DFT results

We ran DFT-PBE on MoN [P63/mmc] (+1.5% biaxial strain in the (0001) plane) and found that its lattice constant a is 2.901 Å, its lattice constant c is 11.30 Å, its density is 8.870 g/cm³, its mean distance to the nearest neighbour is 2.176 Å, its shortest distance from Mo to its first shell of neighbours is 2.161 Å and its longest distance from Mo to its first shell of neighbours is 2.221 Å. Experimentally, unstrained MoN (hexagonal) has a density of 9.2 g/cm³ (298 K).